Calculated properties

formula & space group & case & method & result \\
\hline
CsCl-type RhIn & - & under biaxial strain of -1.5% in the (001) plane & PBEsol+DMFT & largest lasting moment of a d shell in the paramagnet 0.063 μB; largest instantaneous moment of a d shell 1.141 μB; mass enhancement of the quasiparticles 1.117 \\
HfPtNi$_{4}$ & F$\bar{4}$3m & +2.25% shear deformation between [001] and [110] & PBEsol+DMFT & largest lasting moment of a d shell in the paramagnet 0.147 μB; largest instantaneous moment of a d shell 1.028 μB; mass enhancement of the quasiparticles 1.539 \\
Y4FeRuCo2 & Pm & - & PBEsol+DMFT & largest lasting moment of a d shell in the paramagnet 0.942 μB; largest instantaneous moment of a d shell 1.992 μB; mass enhancement of the quasiparticles 1.691 \\
Mn2Fe3Co3 & R-3m & - & PBEsol+DMFT & largest lasting moment of a d shell in the paramagnet 1.040 μB; largest instantaneous moment of a d shell 2.141 μB; mass enhancement of the quasiparticles 1.852 \\
RuIr$_{8}$ & I4/mmm & - & PBEsol+DMFT & largest lasting moment of a d shell in the paramagnet 0.119 μB; largest instantaneous moment of a d shell 1.568 μB; mass enhancement of the quasiparticles 1.027 \\
Nb$_{3}$W$_{4}$Mo & P4/mmm & - & PBEsol+DMFT & largest lasting moment of a d shell in the paramagnet 0.066 μB; largest instantaneous moment of a d shell 1.720 μB; mass enhancement of the quasiparticles 1.034 \\
Ti$_{2}$RuCoSb$_{2}$ & R3m & - & PBEsol+DMFT & largest lasting moment of a d shell in the paramagnet 0.226 μB; largest instantaneous moment of a d shell 1.615 μB; mass enhancement of the quasiparticles 1.204 \\
FeCo$_{3}$ & P4/mmm & - & PBEsol+DMFT & largest lasting moment of a d shell in the paramagnet 2.269 μB; largest instantaneous moment of a d shell 2.595 μB \\
NiSi2P3 & Imm2 & +1.5% uniaxial strain along [001] & PBEsol+DMFT & largest lasting moment of a d shell in the paramagnet 0.078 μB; largest instantaneous moment of a d shell 0.981 μB; mass enhancement of the quasiparticles 1.257 \\
Ru$_{2}$Ag$_{2}$Co & R3m & - & PBEsol+DMFT & largest lasting moment of a d shell in the paramagnet 0.805 μB; largest instantaneous moment of a d shell 1.646 μB; mass enhancement of the quasiparticles 1.739 \\
VAu$_{5}$Ag$_{2}$ & I4/mmm & - & PBEsol+DMFT & largest lasting moment of a d shell in the paramagnet 3.056 μB; largest instantaneous moment of a d shell 3.290 μB \\
MnSn$_{6}$ & Cmcm & under 4 GPa pressure & PBEsol+DMFT & largest lasting moment of a d shell in the paramagnet 3.278 μB; largest instantaneous moment of a d shell 3.480 μB \\
Mg2NiAl & P63/mmc & -1.5% uniaxial strain along [1-100] & PBEsol+DMFT & largest lasting moment of a d shell in the paramagnet 0.028 μB; largest instantaneous moment of a d shell 0.900 μB; mass enhancement of the quasiparticles 1.065 \\
copper(II) sulfide (CuS) & C2/m & - & PBEsol+DMFT & largest lasting moment of a d shell in the paramagnet 0.013 μB; largest instantaneous moment of a d shell 0.433 μB; mass enhancement of the quasiparticles 1.004 \\
Ti$_{2}$CrN$_{3}$ & I4/mmm & -2.25% (001) biaxial strain, out-of-plane dimension fixed & PBEsol+DMFT & largest lasting moment of a d shell in the paramagnet 1.512 μB; largest instantaneous moment of a d shell 2.207 μB \\
Mn$_{2}$Fe$_{2}$Pd$_{3}$ & Imm2 & +4.5% shear deformation between [100] and [010] & PBEsol+DMFT & largest lasting moment of a d shell in the paramagnet 2.828 μB; largest instantaneous moment of a d shell 3.221 μB \\
Co$_{2}$Rh$_{5}$Pt & I4/mmm & - & PBEsol+DMFT & largest lasting moment of a d shell in the paramagnet 1.031 μB; largest instantaneous moment of a d shell 1.755 μB; mass enhancement of the quasiparticles 1.779 \\
MnRu$_{5}$Ga$_{4}$ & P4/mmm & - & PBEsol+DMFT & largest lasting moment of a d shell in the paramagnet 2.793 μB; largest instantaneous moment of a d shell 3.142 μB \\
WFe$_{5}$ & P$\bar{6}$2m & - & PBEsol+DMFT & largest lasting moment of a d shell in the paramagnet 0.439 μB; largest instantaneous moment of a d shell 1.849 μB; mass enhancement of the quasiparticles 1.536 \\
WV$_{4}$ & I4/m & - & PBEsol+DMFT & largest lasting moment of a d shell in the paramagnet 0.279 μB; largest instantaneous moment of a d shell 1.888 μB; mass enhancement of the quasiparticles 1.285 \\
FeCoNi2 & I4/mmm & +1.2% biaxial strain in the (001) plane & PBEsol+DMFT & largest lasting moment of a d shell in the paramagnet 2.368 μB; largest instantaneous moment of a d shell 2.658 μB \\
ordered Hf$_{0.5}$Ti$_{0.5}$Rh$_{3}$ & P4/mmm & under biaxial strain of +1.2% in the (001) plane & PBEsol+DMFT & largest lasting moment of a d shell in the paramagnet 0.080 μB; largest instantaneous moment of a d shell 1.553 μB; mass enhancement of the quasiparticles 1.138 \\
C6H16CoN10O8 & P-1 & +3.6% biaxial strain in the (001) plane & PBEsol+DMFT & largest lasting moment of a d shell in the paramagnet 2.886 μB; largest instantaneous moment of a d shell 2.905 μB \\
Mn$_{4}$Ru$_{8}$SbAs$_{3}$ & Pm$\bar{3}$m & -2.25% strain applied along the [001] axis & PBEsol+DMFT & largest lasting moment of a d shell in the paramagnet 3.563 μB; largest instantaneous moment of a d shell 3.718 μB \\